hexagonal Ru3PrB2 in P6/mmm by r2SCAN => a-axis resistivity at 300 K 42 μΩ-cm, c-axis resistivity at 300 K 25 μΩ-cm
orthorhombic Sn3CoMn2 in Cmmm by PBEsol => a-axis resistivity at 300 K 47 μΩ-cm, ρb(300 K) 71 μΩ-cm, c-axis resistivity at 300 K 6.3 μΩ-cm
rhombohedral In2Ti2N in R-3m by r2SCAN => a-axis resistivity at 300 K 27 μΩ-cm, c-axis resistivity at 300 K 86 μΩ-cm
tetragonal La4CaTe5 in I4/mmm by r2SCAN => a-axis resistivity at 300 K 33 μΩ-cm, c-axis resistivity at 300 K 72 μΩ-cm